First-principles data

crystal	symmetry	system	method	remark	electron affinity χ [eV]	expt.
monoclinic Al2B3N5	C2	(100) facet, 6.3 Å film	GGA-PBEsol	-	2.51	-
rhombohedral rhodium(III) oxide (Rh2O3)	R-3c	(0001) facet, 14.0 Å film	r2SCAN+D3(BJ)	-	4.36	-
rhombohedral ordered InTe0.5Se0.5	R3m	2D sheet, 2 layers	PBEsol+D3	doubtful	4.42	-
HfO2	Pca21	(100) surface, 5.2 Å film	GGA-PBE	-	3.23	HfO2 (phase not stated): electron affinity 2.7 eV
monoclinic ordered SnS1.5Se0.5	Cm	2D sheet, 1 layer	PBEsol+D3(BJ)	doubtful	5.23	-
silicon nitride (Si3N4)	-	(0001) thin film, about 7 Å thick, with P for the outermost N	PBE+D3(BJ)	-	4.30	-
InGaAlAs3	P3m1	(11-20) surface, 4.2 Å film	DFT-LDA	-	3.71	-
rhombohedral antimony trisulfide (Sb2S3)	R-3m	2D sheet, 1 layer	rev-vdW-DF2	-	5.32	-
chalcopyrite cadmium germanium arsenide	-	(110) facet, 16.8 Å film	GGA-PBE	-	4.39	-
BiSbS3	-	2D sheet	r²SCAN	-	5.02	-
BiSbTe3	R3m	sheet, 3 layers	HSE06@PBE	doubtful	4.15	-
θ-Al2O3	C2/m	(100) surface, 11.6 Å film	DFT-LDA	-	3.11	Al2O3 (phase not stated): electron affinity 1.92 eV